Compound, Theory, C-H distance in the transition state (breaking bond) [Å], H-O distance in the transition state (forming bond) [Å], Magnitude of the transition state's imaginary frequency (rigid slab) [cm-1], Net Bader charge on the adsorbate in the transition state [e], Zero-point correction to the forward barrier [eV]
the reaction cyclo[CH(O)CHCHCHCH]* + O* → cyclo[CCHCH(O)CHCH]* + OH* on Ru(10-11), rev-vdW-DF2, 1.50, 1.19, 1481, -1.68, -0.18